First-principles data

Crystal & Space group & Case & Method & Remark & Lattice contribution to thermal conductivity at 300 K including boundary scattering with L$_{b}$ = 20 nm [W/mK] & Lattice contribution to thermal conductivity at 300 K including boundary scattering with L$_{b}$ = 100 nm [W/mK] & Lattice contribution to thermal conductivity at 300 K including boundary scattering with L$_{b}$ = 1000 nm [W/mK] \\
\hline
zinc-blende GaAs & F-43m & interstitial O, charge -2, no free-carrier scattering, 1e20 defects/cm³ & HSE06 (partly with r2SCAN force constants) + T-matrix and Boltzmann transport & the same calculation in r2SCAN missed its lab check on dopants that give free carriers; the defect's scattering is probably a little low & 5.06 & 9.29 & 16.0 \\